Computed values

[DFT (r2SCAN)] ordered In0.2Al0.8P0.6As0.4 [Imm2], (100) facet, 4.0 Å thick film: IP = 5.78 eV